r2SCAN meta-GGA run on EuPdH3 (Pm-3m) finished: electronic DOS g(EF) = 0.27 per eV per atom